Simulation summary

formula & system & theory & remark & transition level above valence band of monolayer WS2 (+2/0) [eV] \\
\hline
sulfur on the oxygen site near the a-HfO$_2$/1L-WS$_2$ interface & 1.3 Å from interface 1 in a-HfO$_2$, coordinated by 3 Hf & TASK & one site in one model; includes a wider rearrangement of the stack; the same calculation in HSE06 missed its lab check & 0.36 \\